{"compound": "monoclinic ZrO2", "system": "Sc-Cl pair (Sc(Zr)–Cl(O)), ground-state configuration in each charge state", "method": "DD-r2SCAN", "remark": "not checked against measurements", "relaxation volume of the defect with charge 0 [Å3]": 3.5, "biaxial strain coefficient of the formation energy, (001) plane, tensile strain positive, charge state q = 0 [meV/%]": -195, "dE_f/dε (uniaxial stress ∥ [100], tensile ε > 0, q = 0) [meV/%]": -10}
{"compound": "3C-SiC", "system": "vacancy-N pair (V(Si)–N(C)), ground-state configuration in each charge state", "method": "DD-r2SCAN", "remark": "the spin is unsure; not checked against measurements", "relaxation volume (charge state -1, electron reservoir at the VBM) [Å3]": -0.3, "relaxation volume ΔV_rel of the -1 charge state, Fermi energy at the conduction band edge [Å3]": 0.0, "formation energy shift per percent of tensile biaxial (001) strain, q = -1, at E_F = E_V [meV/%]": 5, "strain derivative of the defect formation energy for uniaxial stress along [110] (tensile strain positive), charge state -1, E_F at the VBM, minimum over defect orientations [meV/%]": -31, "maximum strain derivative of the defect formation energy over orientations, uniaxial tension along [110], charge state -1, Fermi level at the VBM [meV/%]": 37}
{"compound": "wurtzite GaN", "space_group": "P63mc", "system": "Be on Ga's site next to Ge on Ga's site, in its lowest form at each charge", "method": "DFT-HSE06", "remark": "not checked against measurements", "relaxation volume of the defect with charge 0 [Å3]": -8.4, "biaxial strain coefficient of the formation energy, (001) plane, tensile strain positive, charge state q = 0 [meV/%]": 171, "dE_f/dε for uniaxial stress ∥ [100] (ε > 0 in tension, q = 0, min. over orientations) [meV/%]": 56, "strain derivative of the defect formation energy for uniaxial stress along [100] (tensile strain positive), charge state 0, maximum over defect orientations [meV/%]": 59}
{"compound": "baddeleyite-type HfO2", "system": "Cu-Ca pair (Cu(i)–Ca(Hf)), ground-state configuration in each charge state", "method": "DD-r2SCAN", "remark": "not checked against measurements", "relaxation volume (charge state +1, electron reservoir at the VBM) [Å3]": 12.3, "relaxation volume ΔV_rel of the +1 charge state, Fermi energy at the conduction band edge [Å3]": 13.6, "formation energy shift per percent of tensile biaxial (001) strain, q = +1, at E_F = E_V [meV/%]": -219, "strain derivative of the defect formation energy under uniaxial tension along [100], charge state +1, Fermi level at the VBM [meV/%]": -122}
{"compound": "diamond cubic Si", "space_group": "Fd-3m, cubic", "system": "H-Ag pair (H(i)–Ag(Si)), ground-state configuration in each charge state", "method": "DD-r2SCAN", "relaxation volume (charge state +1, electron reservoir at the VBM) [Å3]": 9.3, "relaxation volume ΔV_rel of the +1 charge state, Fermi energy at the conduction band edge [Å3]": 6.6, "(dE_f/dε_∥)_min over orientations, (001) biaxial strain, tension positive, q = +1, E_F = E_VBM [meV/%]": -185, "maximum dE_f/dε over defect orientations for biaxial tensile strain in the (001) plane, q = +1, E_F at the VBM [meV/%]": 7, "strain derivative of the defect formation energy for uniaxial stress along [110] (tensile strain positive), charge state +1, E_F at the VBM, minimum over defect orientations [meV/%]": -136, "maximum strain derivative of the defect formation energy over orientations, uniaxial tension along [110], charge state +1, Fermi level at the VBM [meV/%]": 46}
{"compound": "rock-salt MgO", "system": "Au interstitial (Au(i)), at the energy minimum of the migration path", "method": "DFT-HSE06", "remark": "a rival form or path lies close; not checked against measurements", "relaxation volume (charge state -1, electron reservoir at the VBM) [Å3]": 45.5, "relaxation volume ΔV_rel of the -1 charge state, Fermi energy at the conduction band edge [Å3]": 35.2}
{"compound": "quartz (SiO2)", "space_group": "P3221, trigonal", "system": "Hf-F pair (Hf(Si)–F(O)), ground-state configuration in each charge state", "method": "DFT-HSE06", "remark": "not checked against measurements", "relaxation volume (charge state +1, electron reservoir at the VBM) [Å3]": 7.7, "relaxation volume ΔV_rel of the +1 charge state, Fermi energy at the conduction band edge [Å3]": 24.5, "formation energy shift per percent of tensile biaxial (001) strain, q = +1, at E_F = E_V [meV/%]": -28, "strain derivative of the defect formation energy for uniaxial stress along [100] (tensile strain positive), charge state +1, E_F at the VBM, minimum over defect orientations [meV/%]": -54, "maximum strain derivative of the defect formation energy over orientations, uniaxial tension along [100], charge state +1, Fermi level at the VBM [meV/%]": 37}
{"compound": "wurtzite ZnO", "space_group": "P63mc", "system": "vanadium (V, which isn't a vacancy) on Zn's site, in its lowest form at each charge", "method": "DFT-HSE06", "remark": "not checked against measurements", "relaxation volume (charge state +1, electron reservoir at the VBM) [Å3]": 2.6, "relaxation volume ΔV_rel of the +1 charge state, Fermi energy at the conduction band edge [Å3]": 5.1, "formation energy shift per percent of tensile biaxial (001) strain, q = +1, at E_F = E_V [meV/%]": -50, "strain derivative of the defect formation energy under uniaxial tension along [100], charge state +1, Fermi level at the VBM [meV/%]": -14}
{"compound": "alpha-Al2O3", "space_group": "R-3c, rhombohedral", "system": "Y-Si pair (Y(Al)–Si(Al)), ground-state configuration in each charge state", "method": "DFT-r2SCAN", "remark": "not checked against measurements", "relaxation volume (charge state +1, electron reservoir at the VBM) [Å3]": 9.9, "relaxation volume ΔV_rel of the +1 charge state, Fermi energy at the conduction band edge [Å3]": 17.9, "formation energy shift per percent of tensile biaxial (001) strain, q = +1, at E_F = E_V [meV/%]": -274, "strain derivative of the defect formation energy under uniaxial tension along [100], charge state +1, Fermi level at the VBM [meV/%]": -97}
{"compound": "zinc-blende GaAs", "space_group": "F-43m, cubic", "system": "vacancy-S pair (V(Ga)–S(As)), ground-state configuration in each charge state", "method": "DD-r2SCAN", "relaxation volume (charge state -2, electron reservoir at the VBM) [Å3]": -16.2, "relaxation volume ΔV_rel of the -2 charge state, Fermi energy at the conduction band edge [Å3]": -52.7, "formation energy shift per percent of tensile biaxial (001) strain, q = -2, at E_F = E_V [meV/%]": 87, "strain derivative of the defect formation energy for uniaxial stress along [110] (tensile strain positive), charge state -2, E_F at the VBM, minimum over defect orientations [meV/%]": 36, "maximum strain derivative of the defect formation energy over orientations, uniaxial tension along [110], charge state -2, Fermi level at the VBM [meV/%]": 50}
{"compound": "cubic Ag", "space_group": "Fm-3m, cubic", "system": "S substituting for Ag at the (111) coherent twin boundary", "method": "r2SCAN (VASP)", "relaxation volume far from the fault [Å3]": -3.8}
{"compound": "cubic ZnS", "system": "Ni interstitial (Ni(i)), at the energy minimum of the migration path", "method": "DFT-HSE06", "remark": "not checked against measurements", "relaxation volume of the defect with charge 0 [Å3]": 6.7}
{"compound": "C", "space_group": "Fd-3m", "system": "interstitial vanadium (V, which isn't a vacancy), in the lowest form on its migration path", "method": "DFT-HSE06", "remark": "the same calculation in r2SCAN missed its lab check", "relaxation volume (charge state +1, electron reservoir at the VBM) [Å3]": 17.9, "relaxation volume ΔV_rel of the +1 charge state, Fermi energy at the conduction band edge [Å3]": 18.8}
{"compound": "zircon-type HfSiO4", "system": "C interstitial (C(i)), at the energy minimum of the migration path", "method": "DFT-r2SCAN", "remark": "a rival form or path lies close; an unsure charge correction; not checked against measurements", "relaxation volume (charge state +4, electron reservoir at the VBM) [Å3]": 9.8, "relaxation volume ΔV_rel of the +4 charge state, Fermi energy at the conduction band edge [Å3]": 25.7}